Ca2InTaO6 [I4/m] was studied in r2SCAN, where its volume equals 12.7 Å³ per atom.

In the lab, CoI2 (P-3m1) shows a density of 5.68 g/cm³ (288 to 298 K). Within r2SCAN+U+rVV10, cobaltous iodide (CoI2) [Pnnm, No. 58] is found to have a density of 5.69 g/cm³ and an energy above competing phases of 67 meV/atom.

Within r2SCAN+rVV10, BiKSr [P4/nmm, No. 129] is found to have a volume of 45.0 Å³ per atom.

Ba2HfTiO6 [P4mm] was studied in HSE06, where its calculated least direct gap equals 4.09 eV.

CuAl2-type FeZr2 was studied in PBE, where its density equals 7.06 g/cm³, its energy above competing phases equals 10 meV/atom, its cohesive energy equals 5.92 eV/atom and its states at Fermi level equals 0.95 per eV per atom.

Within PBE, Hg3Te4Tl2 [C2/c, No. 15] is found to have a formation energy of -0.20 eV per atom.

B6Li3Ni8 [C222, No. 21] was studied in PBE, where its calculated band gap equals 0.00 eV.

Within HSE06, B2EuH2O3 [P31m, No. 157] is found to have a band gap by HSE06 of 3.79 eV.